CsK2Br3 [Immm]
functional: PBEsol
atomic volume: 39.2 A^3/atom

O1 Sb2 Sr4 [I4mm, #107], uniaxial strain ∥ [001]: +1%
functional: SevenNet-0+D3(BJ) (machine-learned potential)
remark: doubtful
atomic volume: 29.9 A^3/atom

Pt1 S4 Se2 Sn2 [C2/m, #12]
functional: rev-vdW-DF2
atomic volume: 23.0 A^3/atom

Au1 Ba1 P1 Sr1 [F-43m, #216]
functional: r²SCANh
atomic volume: 28.6 A^3/atom